Calculated properties

cesium indium telluride (CsInTe2) (I4/mcm, tetragonal); r²SCAN+rVV10 (remark: without LO-TO splitting); highest optical phonon frequency at Γ: 186 cm⁻¹
Ta2NbS3Cl3 (P3m1, trigonal), temperature: 300; r²SCAN+rVV10; average LTC at 300 K excluding isotope scattering, from r2SCAN Boltzmann transport calculations: 49.29 W m⁻¹ K⁻¹; mean fractional phonon linewidth ⟨Γ/ω⟩ at T = 300 K from vdW-corrected r²SCAN: 0.3 %; four-phonon scattering rate of heat-carrying phonons normalized to their total rate at 300 K (Boltzmann equation, r2SCAN functional): 3 %; phonon mean free path at 50% cumulative lattice thermal conductivity at 300 K (BTE, r2SCAN): 138.0 nm
Ba2CaWO6 (Fm-3m); DD-r²SCANH with spin-orbit coupling; offset of the lowest direct gap above the band gap computed with DD-r²SCANH: 0.05 eV
PbInSeBr (R3m, rhombohedral); r2SCAN; crystallographic density Dx: 6.10 g cm⁻³; decomposition energy ΔEd (compound minus competing phases): 55 meV/atom; atomisation energy per atom: 2.95 eV atom⁻¹
Tl2Se3Cl2 (P2, monoclinic); r²SCAN+rVV10; heat of formation: -0.7 eV atom⁻¹
Na2CaTl (P4mm); r²SCAN+rVV10, for the best-conducting or the mean polarisation; energy ħω_pl of the lowest plasma resonance (highest-conductivity or mean polarisation): 8.86 eV
lithium bismuth oxide (LiBiO2) (Pmn21, orthorhombic); r2SCAN; magnetization M: 0.0 μB/atom
ZnSb2O3Cl2 (Pnma); HSE06; calculated bandgap: 5.0 eV
Dy2Sc3S6 (C2/m); r2SCAN; B0: 85 GPa
RbSb(CO3)F2 (P1, triclinic); at 0 K, r²SCAN; largest linear electro-optic coefficient at constant strain: 16.61 pm/V; maximum clamped electro-optic figure of merit n³r: 77.5 pm/V; maximum clamped EO figure of merit n³r/εr (εr in the field direction): 7.19 pm/V
silver iodide (AgI) (P3m1, trigonal); r²SCAN+rVV10; crystallographic density Dx: 6.18 g cm⁻³; decomposition energy ΔEd (compound minus competing phases): 40 meV/atom; atomisation energy per atom: 2.54 eV atom⁻¹ [expt.: AgI (iodargyrite, P63mc): density = 5.683 g/cm³ (X-ray); AgI (phase not stated): cohesive energy = 109 kcal/mol]
ZrBrCl2 (Cmcm, orthorhombic); r2SCAN; minimum ħω_p over polarizations: 0.16 eV; solar absorptivity of a planar surface: 71 %; −ε1/ε2 at 633 nm: 0.00; reflectivity at 633 nm: 34 %; daylight transmittance at a film thickness of 10 nm: 98 %